Calculations on In in Pm3̄m with GGA-PBE yield a DOS near EF (about ±0.2 eV) of 0.560 states/eV per atom, a ⟨vF⟩ of 13.11 10⁵ m/s, an elastic tensor component C11 of 67.90 GPa, an elastic tensor component C12 of 12.72 GPa and an elastic tensor component C44 of -5.60 GPa.

With GGA-PBEsol, we obtain for perovskite-type YRh₃B in Pm3̄m a DOS near EF (about ±0.2 eV) of 0.683 states/eV per atom.